Simulation summary

At the r2SCAN on HSE06 geometries level, a nearest-neighbor H(i)–N(i) pair in monoclinic hafnium oxide (charge +1, spin 1/2, about C1 symmetry, nucleus: O with 3 Hf at 2.05 to 2.16 Å, 2.4 Å from the atom with the most spin) (remark: this charge is never the stable one) shows a quadrupolar coupling constant χ of oxygen-17 of 0.56 MHz and a net unpaired spin inside the atomic Voronoi polyhedron of 0.102 electrons.
According to r2SCAN on HSE06 geometries, V(Si) in alpha-quartz silica in P3_221 (charge -3, spin 1/2, about C1 symmetry, nucleus: O with 1 Si at 1.61 Å, with the most spin) (remark: HSE06, which gave the structure, may spread the hole too far) has a quadrupolar coupling constant χ of oxygen-17 of -10.2 MHz and a net unpaired spin inside the atomic Voronoi polyhedron of 0.639 electrons.